Ge₂ON₂ (110) [Cmc2₁] covered by NbTe₂ (201̄) [C2/m] | r²SCAN+rVV10 | smallest cross-interface atomic separation 2.11 angstrom | interface dipole -0.91 eV
CdSe (112̄0) [P6₃mc] covered by ZrN (100) [Fm3̄m] | r²SCAN+rVV10 | smallest cross-interface atomic separation 2.80 angstrom | interface dipole -2.31 eV
Cmcm ScGe(010) on I-42m Cu2ZnGeSe4(001) | r²SCAN+rVV10 | smallest cross-interface atomic separation 2.61 angstrom | interface dipole -1.28 eV
Fm-3m LaSb(100) on P4/nmm NdOBr(001) | r²SCAN+rVV10 | smallest cross-interface atomic separation 3.65 angstrom | interface dipole 0.18 eV
Ge₄As₂Te₇ (0001) [R3̄m] covered by Nb₃B₄ (101) [Immm] | r²SCAN+rVV10 | smallest cross-interface atomic separation 2.24 angstrom | interface dipole -0.59 eV
ScAuSn (100) [F4̄3m] covered by ErAs (100) [Fm3̄m] | r²SCAN+rVV10 | smallest cross-interface atomic separation 2.72 angstrom | interface dipole -0.04 eV
Li₂CeN₂ (0001) [P3̄m1] covered by Zr (0001) [P6₃/mmc] | r²SCAN+rVV10 | smallest cross-interface atomic separation 2.07 angstrom | interface dipole 2.87 eV
BaTiSi₃O₉ (0001) [P6̄c2] covered by BaZnO₂ (101̄0) [P3₁21] | r²SCAN+rVV10 | smallest cross-interface atomic separation 1.61 angstrom | interface dipole -1.03 eV